Calculated properties

## Ca3(BO3)2 (space group R-3c), interstitial Ca
HSE results
remark: further charges may be stable
ε(2+/0) − E_v: 5.10 eV
E_c − ε(2+/0): 1.65 eV